Simulation summary

| Formula | Case | Method | Remark | Lattice thermal conductivity at 300 K with defect scattering from the mass difference only [W/mK] |
|---|---|---|---|---|
| 3C-silicon carbide | hydrogen atom occupying a carbon lattice site, charge state +1, off-site H (interstitial–vacancy-like), free-carrier scattering neglected, defect concentration 1×10²⁰ cm⁻³ | HSE06 (partly with r2SCAN force constants) + T-matrix and Boltzmann transport | the same calculation in r2SCAN missed its lab check on dopants that give free carriers; may not be converged in the phonon mesh; from a small supercell, whose images affect the defect strongly | 511 |